OsGe (#198) by optB88-vdW => formation energy per atom 0.28 eV atom⁻¹
Mo₅Nb₃ (#65) by HSE06 hybrid DFT => formation energy per atom -0.13 eV atom⁻¹
SnNaBr₃ (#36) by DFT-LDA => formation energy per atom -1.31 eV atom⁻¹
La2GaSbTe6 (Cm) by optB86b-vdW (remark: doubtful: it includes the strain energy of another functional's geometry) => formation energy per atom -0.75 eV atom⁻¹
CaLiAs (#129) by PET-MAD-S 1.6 (machine-learned potential) => formation energy per atom -0.86 eV atom⁻¹
SnGaK (#194) by r2SCAN meta-GGA => formation energy per atom -0.28 eV atom⁻¹
NbTa₂AsP₂ (#38) by r2SCAN meta-GGA => formation energy per atom -0.93 eV atom⁻¹
ZnPtBa₂ (#38) by r2SCAN meta-GGA => formation energy per atom -0.58 eV atom⁻¹